Simulation summary

BiSbSe$_2$Te [R3m]
functional: LDA
formation energy per atom: -0.25 eV/atom